DFT results

1. Zn₈Se₃Te₅ in #8: HSE06 calculated widest gap near the Fermi level 1.643 eV, calculated gap between filled and empty levels 1.643 eV
2. (100)-oriented MoCo₃ surface in #59, 8.0 Å thick: optB88-vdW density of states within about 0.2 eV of the Fermi level 1.224 states/eV per atom, spin polarisation near the Fermi level -32.45 %, largest spin moment on one atom 0.939 μB
3. (110)-oriented YRuRhSn surface in #216, 9.2 Å thick: r2SCAN mean distance to the nearest neighbour 2.770 Å, distance between the film's outermost nuclei 7.367 Å, shortest distance between two atoms 2.702 Å
4. ZrRhAl₂ in #123, point defect In_Al, 1/16 substitution: OFR2 density of states within about 0.4 eV of the Fermi level 0.576 states/eV per atom
5. KLi2AsBr6 in R-3: PBEsol lattice constant a 6.677 Å, lattice constant c 23.40 Å, density 3.348 g/cm³, mean distance to the nearest neighbour 2.717 Å, shortest distance between two atoms 2.646 Å
6. Nb₂W₂MoC₅ in #156: WC density of states within about 0.4 eV of the Fermi level 0.435 states/eV per atom
7. (100)-oriented SrBe₂PAs surface in #107, 3.7 Å thick: r2SCAN (remark: doubtful: the cells may differ in a second way, such as a distortion that only some of them made, so their differences needn't come from the stated change) distance between the film's outermost nuclei 4.693 Å
8. In₄Ga₂Te₃Se₃ in #8, 2D sheet, 1-layer: r2SCAN+D3(BJ) (remark: doubtful) electron affinity 3.97 eV
9. (100)-oriented SrS₃ surface in #113, 10.0 Å thick: mBEEF electron affinity 3.83 eV
10. Hf₃Cu in #123: PBEsol formation energy -0.09 eV/atom
11. K₂Ca₂PAs in #99, point defect Ge_As, 1/4 substitution: PBEsol substitution energy 2.32 eV
12. (010)-oriented Fe₅Ni₆Cu surface in #65, 15.8 Å thick: EAM (force field) surface energy 1.75 J/m2